Simulation summary

Ba6Te2Se3S [C2/m]
functional: r2SCAN+rVV10
isochoric specific heat at 298 K: 0.218 J/(g K)